Computed values

[HSE03] Ga1 Sb1 Se2 Te1 (R3m) (remark: doubtful: the step to a band edge, which was taken from another method's bands, may not hold here): calculated E_gap = 0.00 eV
[DFT (PBE)] Pb6CdZnSe8 (P2/m): calculated E_gap = 0.48 eV
[DFT (PBEsol)] Al1 In1 N2 (P-6m2): calculated E_gap = 0.69 eV; vs experiment: Al0.5In0.5N (alloy, wurtzite, P63mc): optical gap 2.56 eV (film, sputtered on sapphire, degenerate n-type 10^20-10^21 cm-3, Burstein-Moss shifted)
[MS2] ilmenite cadmium metastannate: calculated E_gap = 1.35 eV; vs experiment: band gap 3.07 eV (ilmenite)